## AlCl3 adsorbed on Si(111), with one H on each top Si atom, coverage 0.87 per nm², intact
RPA+rSE@PBEsol//r2SCAN+rVV10 results
remark: not checked against measurements; counts from the monomer, though the vapour can be largely dimers
adsorption energy (negative if bound): -0.62 eV

## AlMe3 adsorbed on α-cristobalite SiO2(101) with 4.9 F per nm², molecularly adsorbed at 0.61 per nm²
rev-vdW-DF2//r2SCAN+rVV10 results
remark: not checked against measurements; counts from the monomer, though the vapour can be largely dimers
adsorption energy (negative if bound): -0.41 eV

## MoCl$_5$ on hydroxylated α-Al$_2$O$_3$(0001) with 15.3 bridging OH per nm², molecularly adsorbed at 0.73 per nm²
ωB97M-V//r2SCAN+rVV10 results
remark: not checked against measurements; at best metastable, as a reacted form is lower in r2SCAN+rVV10; a bond of the surface opens
adsorption energy (negative if bound): -1.05 eV

## CH$_2$CHC(O)CHCHCCH on the (110) surface of molybdenum
r2SCAN+rVV10//rev-vdW-DF2 results
remark: the same calculation in rev-vdW-DF2 missed its lab check
adsorption energy (negative if bound): -7.98 eV
formation energy (against CH4(g), H2O(g) and H2(g)): 4.94 eV

## Ru(0001) with adsorbed cyclo-C(CH$_2$)CHCHCHCH
r2SCAN+rVV10//rev-vdW-DF2 results
remark: the same calculation in rev-vdW-DF2 missed its lab check
adsorption energy (negative if bound): -4.25 eV
formation energy (against CH4(g) and H2(g)): 4.59 eV

## SiMe4 adsorbed on bare monoclinic HfO2(-111), molecularly adsorbed at 0.76 per nm²
RPBE-D3//r2SCAN+rVV10 results
remark: not checked against measurements
adsorption energy (negative if bound): -0.56 eV